{"compound": "Ba3AuAg3", "system": "(100) film, about 11 Å thick (on the ordered crystal's own axes)", "method": "optPBE-vdW", "density of states within about 0.2 eV of the Fermi energy [states/eV per atom]": 0.637}
{"compound": "Mg2IrZn2", "space_group": "C2/c", "system": "(001) surface, 9.9 Å film", "method": "r²SCAN+D3(BJ)", "density of states within about 0.2 eV of the Fermi energy [states/eV per atom]": 0.311}